Simulation summary

| compound | symmetry | theory | remark | ω_max(Γ) [cm-1] |
|---|---|---|---|---|
| ZrCu2Sn | Fm-3m | HSE06 hybrid DFT | without LO-TO splitting | 181 |
| CdHg5S4Te2 | P3m1 | Stillinger-Weber (force field) | without LO-TO splitting | 356 |
| AuLiCu2 | P4/mmm | HISS | without LO-TO splitting | 384 |
| K2TiH6 | P-62m | DFT (PBEsol) | doubtful: two programs disagree under PBEsol; without LO-TO splitting | 1425 |